crystal & space group & case & method & remark & result \\
\hline
orthorhombic Ba2Au2Sn & #71 & - & r²SCAN & - & near-Fermi-level density of states (DOS, window half-width ≈ 0.2 eV) 0.289 states/eV per atom \\
cubic CdY2Ag & #225 & - & r²SCAN & - & near-Fermi-level density of states (DOS, window half-width ≈ 0.2 eV) 0.738 states/eV per atom; ⟨v_F⟩ 4.480 10⁵ m/s; Hill shear modulus 28.50 GPa; Young's modulus (Voigt–Reuss–Hill average) 74.83 GPa; second-order elastic constant C11 90.52 GPa; second-order elastic constant C12 54.79 GPa \\
Sn5SSe3Te & R3m & - & r²SCAN & - & lowest optical-branch frequency at the BZ center (negative for an imaginary mode) 29.97 1/cm \\
Ta4Pd & I4/mmm & - & PET-MAD-S 1.6 (machine-learned potential) & - & mean atomic volume 17.4 Å^3/atom \\
trigonal NiCo2Sn2 & #156 & - & HSE03 & without LO-TO splitting & highest-frequency Γ mode without LO–TO splitting 312 1/cm \\
monoclinic ScAg3As2O8 & #12 & - & SevenNet-0 (machine-learned potential) & - & mean atomic volume 14.0 Å^3/atom \\
Cu2ZnSiSSe3 & Cm & - & PBE0 & - & lowest optical-branch frequency at the BZ center (negative for an imaginary mode) 68.77 1/cm \\
ScMoV4 & F-43m & - & GGA-PBEsol & - & mean atomic volume 14.7 Å^3/atom \\
rhombohedral W3N2 & #166 & - & r²SCAN & - & heat of formation -0.26 eV per atom \\
orthorhombic Ta3NbV4Al4 & #25 & - & SevenNet-0 (machine-learned potential) & doubtful: it relaxed to a cell whose proportions differ from the given one's by over 8% & mean atomic volume 15.7 Å^3/atom \\
monoclinic PbHg2MgTe2S2 & #5 & - & r²SCAN & - & mean atomic volume 31.4 Å^3/atom \\
triclinic SrCaSb4 & #2 & (001) in-plane biaxial strain of -1% & GGA-PBEsol & - & calculated band gap 0.00 eV \\
WO3 & P21/c & +3.6% shear strain between [001] and [010] & r²SCAN & - & maximum first-shell O–neighbour separation r_max 2.028 angstrom \\
triclinic LuO2 & #2 & - & HSEsol & - & mean atomic volume 12.4 Å^3/atom \\
rhombohedral Ta2Nb3V & #166 & - & r²SCAN & - & mean atomic volume 17.6 Å^3/atom \\
cubic Rh4Sn3Pb5 & #215 & [110] axis strained uniaxially by +1.2% & SevenNet-l3i5 (machine-learned potential) & - & lowest optical-branch frequency at the BZ center (negative for an imaginary mode) 29.03 1/cm \\
tetragonal Sr2CuZnO4 & #123 & (001) in-plane biaxial strain of +2% & r²SCAN & - & strain perpendicular to the (001) plane -0.976 % \\
trigonal Sr4B2O6BrCl & #156 & - & GGA-PBEsol & - & lowest optical-branch frequency at the BZ center (negative for an imaginary mode) 64.10 1/cm; average electronic part of the relative permittivity 3.127; mean long-wavelength refractive index 1.768; birefringence Δn (n_e − n_o) -0.037 \\
triclinic Be2Zn3CdSeS3Te2 & #1 & - & HSE & - & calculated band gap 2.32 eV \\
PdF4 & Fdd2 & - & HSE & - & calculated smallest direct gap 2.983 eV \\
tetragonal Cs6Au4BrCl & #139 & - & PET-MAD-S 1.6 (machine-learned potential) & - & bulk modulus B 13 GPa \\
cubic Sr2TiAlO6 & #225 & - & OFR2 & - & near-Fermi-level density of states (DOS, window half-width ≈ 0.2 eV) 0.438 states/eV per atom \\
hexagonal molybdenum mononitride & #194 & (11-20) in-plane biaxial strain of +2.4%, no out-of-plane cell relaxation & HSE & without LO-TO splitting & highest-frequency Γ mode without LO–TO splitting 583 1/cm \\
tetragonal BeSiP2 & #122 & - & PET-OMAD-S (machine-learned potential) & without LO-TO splitting & highest-frequency Γ mode without LO–TO splitting 601 1/cm \\